An ultrathin sheet of lead bromide PbBr2 was studied in HSE06@PBE, where its calculated band gap equals 3.66 eV. TiSiO4 (Cmmm) was studied in GW (G₀W₀@PBE), where its calculated band gap equals 2.80 eV. monoclinic scandium tantalum aluminum arsenide ScTaAlAs (No. 6) was studied in DFT (PBEsol), where its calculated band gap equals 0.00 eV. An ultrathin sheet of molybdenum selenide MoSe2 (2L, parallel orientation, Se eclipsing Se) was studied in DFT (LDA), where its calculated band gap equals 1.42 eV. An ultrathin sheet of TiSSe (two monolayers in the same orientation, selenium above sulfur) was studied in DFT (LDA), where its calculated band gap equals 0.00 eV. monoclinic SnGeS2 (No. 8) was studied in hybrid DFT (HSE06), where its calculated band gap equals 0.45 eV. Within r2SCAN+D3(BJ), an ultrathin sheet of gallium selenide GaSe (180°-twisted bilayer, Se-on-Ga stacking) is found to have a calculated band gap of 2.07 eV. Within PBEsol+D3, an ultrathin sheet of indium gallium telluride InGaTe2 (bilayer, 180° twist, Te above a hollow site) is found to have a calculated band gap of 0.75 eV.